Computed values

Diffusion of interstitial O in Nb₄N₃ (I4/mmm, No. 139) (at rest O takes a site of N and pushes that atom out, at the highest saddle for diffusion within the (001) plane, O next to 6 Nb, host N displaced off the lattice sites) was studied in r²SCAN, where its d_min(O-Nb) equals 2.20 Å, its distance from O to the nearest occupied ideal Nb lattice site equals 1.98 Å and its separation between the oxygen atom and the closest vacant nitrogen lattice site equals 3.4 Å.